| compound | space group | system | functional | remark | result |
|---|---|---|---|---|---|
| rubidium nickel phosphide (RbNi2P2) | Cmcm, orthorhombic | - | r2SCAN meta-GGA | - | mean atomic volume 20.0 Å3/atom |
| Ir2Al3 intermetallic | P-4c2, tetragonal | (101) slab | r2SCAN meta-GGA | perhaps lowered by a distortion | surface energy σ 1.73 J/m2 |
| NaYSnTe3 | Imm2 | temperature: 300 | Boltzmann equation in PET-MAD, on a structure that the potential relaxed and DFT didn't | - | coherence fraction κC/κL at 300 K (MLIP, BTE) 11.67 %; four-phonon scattering fraction for heat-carrying phonons at 300 K (BTE, MLIP) 17.2 %; phonon mean free path at 50% cumulative lattice thermal conductivity at 300 K (BTE, machine-learning potential) 7.4 nm; lattice contribution to the a-axis thermal conductivity at 300 K (MLFF + BTE) 1.02 W/m-K; κph,b (300 K, MLIP + BTE) 2.29 W/m-K; κph ∥ c (300 K, BTE, ML potential) 0.68 W/m-K |
| hafnium titanium tin oxide (Hf4TiSn3O16) | Immm, orthorhombic | - | r2SCAN meta-GGA | - | mean atomic volume 12.1 Å3/atom |
| ScTi2Ru3 intermetallic | P4/mmm, tetragonal | - | phonons alone in PBEsol, at 300 K, with spin-orbit coupling | - | ρph(300 K) with SOC 4.76 μΩ-cm; electronic mean free path ℓ at T = 300 K with spin–orbit interaction 29.9 nm |
| La2ScAlO6 | P21/c | - | r2SCAN meta-GGA | - | shear modulus G 97 GPa; E 246 GPa |
| Hf2O3Se | P21, monoclinic | gap: HSE06, wavelength: 589, thickness: 500 | r2SCAN+rVV10 | - | calculated Kane energy parameter of the lowest vertical band-to-band transition 0.38 eV |
| rubidium copper oxide (Rb3CuO3) | P21/c, monoclinic | - | r2SCAN+U | - | mean atomic volume 19.2 Å3/atom |
| cadmium arsenide (CdAs2) | I4122, tetragonal | - | r2SCAN+rVV10 | - | shear modulus G 22 GPa; E 57 GPa |
| Ga4Hf3Ge2O16 | C2/m, monoclinic | - | r2SCAN meta-GGA | - | mean atomic volume 11.3 Å3/atom |
| mercury aluminum selenide (HgAl2Se2) | R-3m, rhombohedral | - | r2SCAN+rVV10 | - | ρ 5.27 g/cm^3; decomposition energy (negative if stable) 69 meV atom⁻¹; cohesive energy of the solid 3.32 eV per atom |
| Ta3C2N | P63/mmc | - | r2SCAN meta-GGA | - | mean atomic volume 11.1 Å3/atom |